Calculated properties

## (100)-oriented tetragonal IrPdSnZn surface in I-4m2, 8.3 Å film
r2SCAN results
mean distance to the nearest neighbour: 2.643 Å
distance between the film's outermost nuclei: 6.834 Å
shortest distance between two atoms: 2.570 Å

## (110)-oriented orthorhombic NbTi$_5$ surface in Amm2, 7.8 Å film
r2SCAN results
mean distance to the nearest neighbour: 2.666 Å
distance between the film's outermost nuclei: 6.490 Å
shortest distance between two atoms: 2.567 Å

## Ir2CoGe4 in C2/m, (110) surface, 9.8 Å film
r2SCAN results
mean distance to the nearest neighbour: 2.326 Å
distance between the film's outermost nuclei: 9.035 Å
shortest distance between two atoms: 2.254 Å

## (100)-oriented triclinic RuSe$_4$W$_2$ surface in P-1, 13.1 Å film
HSE06 results
mean distance to the nearest neighbour: 2.497 Å
distance between the film's outermost nuclei: 11.66 Å
shortest distance between two atoms: 2.471 Å

## (100)-oriented orthorhombic IrNb surface in Pmma, 6.8 Å film
r2SCAN results
mean distance to the nearest neighbour: 2.692 Å
distance between the film's outermost nuclei: 4.444 Å
shortest distance between two atoms: 2.681 Å

## La$_5$Mg$_6$Sr, slab model of the (001) surface, about 8 Å thick ({110} on the underlying cubic axes), with Nd for the outermost La
PBEsol results
mean distance to the nearest neighbour: 3.366 Å
height between the outermost atoms: 5.515 Å
distance from a replaced site to the nearest atom of the rest of the film: 3.343 Å

## AuBa$_2$Cu, slab model of the (11-20) surface, about 9 Å thick, with Pt for the outermost Au
PBEsol results
mean distance to the nearest neighbour: 2.799 Å
height between the outermost atoms: 6.825 Å
distance from a replaced site to the nearest atom of the rest of the film: 2.489 Å

## (001)-oriented monoclinic FeN$_2$Sr surface in P2$_1$/c, 12.3 Å film
r2SCAN results
mean distance to the nearest neighbour: 1.940 Å
distance between the film's outermost nuclei: 11.16 Å
shortest distance between two atoms: 1.669 Å

## KCuS in Pnma, (001) surface, 12.4 Å film
HSE06 results
mean distance to the nearest neighbour: 2.460 Å
distance between the film's outermost nuclei: 11.76 Å
shortest distance between two atoms: 2.124 Å

## (110)-oriented tetragonal AgGaSr$_2$ surface in P4/mmm, 10.8 Å film
r2SCAN results
mean distance to the nearest neighbour: 3.199 Å
distance between the film's outermost nuclei: 8.508 Å
shortest distance between two atoms: 3.154 Å

## (001)-oriented tetragonal K$_2$Se$_4$TlV surface in I-42m, 15.3 Å film
r2SCAN results
mean distance to the nearest neighbour: 2.602 Å
distance between the film's outermost nuclei: 14.39 Å
shortest distance between two atoms: 2.241 Å

## (010)-oriented orthorhombic AgCuNiSn surface in Ama2, 8.9 Å film
r2SCAN results
mean distance to the nearest neighbour: 2.559 Å
distance between the film's outermost nuclei: 7.524 Å
shortest distance between two atoms: 2.504 Å

## (010)-oriented orthorhombic AgAu$_4$Pt surface in Cmc2$_1$, 22.1 Å film
r2SCAN results
mean distance to the nearest neighbour: 2.821 Å
shortest distance between two atoms: 2.773 Å

## (100)-oriented orthorhombic Al$_2$As$_2$In$_3$P$_3$ surface in Imm2, 6.1 Å film
HSE06 results
mean distance to the nearest neighbour: 2.469 Å
distance between the film's outermost nuclei: 4.810 Å
shortest distance between two atoms: 2.354 Å

## (101)-oriented tetragonal In$_5$La$_4$Y surface in P4/mmm, 11.2 Å film
r2SCAN results
mean distance to the nearest neighbour: 3.282 Å
distance between the film's outermost nuclei: 9.979 Å
shortest distance between two atoms: 3.167 Å

## (010)-oriented triclinic O$_7$Ti$_2$V$_2$ surface in P-1, 15.0 Å film
HSE06 results
remark: doubtful: the cell may not be fully relaxed
mean distance to the nearest neighbour: 1.836 Å
shortest distance between two atoms: 1.756 Å

## (110)-oriented monoclinic Au$_4$Ga$_2$Y$_3$ surface in C2/m, 8.2 Å film
r2SCAN results
mean distance to the nearest neighbour: 2.699 Å
distance between the film's outermost nuclei: 6.878 Å
shortest distance between two atoms: 2.546 Å

## hcp Ag in P63/mmc, (10-11) surface, 10.9 Å film
r2SCAN results
mean distance to the nearest neighbour: 2.865 Å
distance between the film's outermost nuclei: 9.089 Å
shortest distance between two atoms: 2.848 Å

## (010)-oriented monoclinic Ag$_2$Al$_4$Cu$_3$Ti surface in Cm, 8.3 Å film
r2SCAN results
mean distance to the nearest neighbour: 2.523 Å
distance between the film's outermost nuclei: 6.660 Å
shortest distance between two atoms: 2.392 Å

## CuAl5 in P4/mmm, (101) surface, 8.2 Å film
r2SCAN results
mean distance to the nearest neighbour: 2.630 Å
distance between the film's outermost nuclei: 7.237 Å
shortest distance between two atoms: 2.490 Å

## (010)-oriented orthorhombic Al$_3$Cu$_2$Hf$_2$NiSc surface in Amm2, 22.3 Å film
r2SCAN results
mean distance to the nearest neighbour: 2.533 Å
distance between the film's outermost nuclei: 20.92 Å
shortest distance between two atoms: 2.439 Å

## (11-20)-oriented rhombohedral La$_2$Y$_3$ surface in R-3m, 5.4 Å film
r2SCAN results
mean distance to the nearest neighbour: 3.432 Å
distance between the film's outermost nuclei: 3.649 Å
shortest distance between two atoms: 3.325 Å

## (0001)-oriented rhombohedral Li$_2$Na$_2$PbSb$_2$ surface in R-3m, 8.4 Å film
HSE06 results
mean distance to the nearest neighbour: 3.026 Å
distance between the film's outermost nuclei: 6.584 Å
shortest distance between two atoms: 2.932 Å

## Ga$_3$Pd, slab model of the (100) surface, about 8 Å thick, with Si for the outermost Ga
PBEsol results
mean distance to the nearest neighbour: 2.444 Å
height between the outermost atoms: 6.439 Å
distance from a replaced site to the nearest atom of the rest of the film: 2.319 Å